Calculated properties

Formula & Space group & experiment & Method & Calculated band gap [eV] \\
\hline
RuAsS & P2$_1$, No. 4 & RuAsS (arsenopyrite type, P21/c): optical gap 1.2 eV (298 K, approximate, diffuse reflectance) & AK13 & 1.12 \\